Task: estimate the HSE06 hybrid DFT result for CaMg$_{2}$FeH$_{8}$ [P$\bar{3}$m1].
Answer: calculated VBM–CBM gap 3.6 eV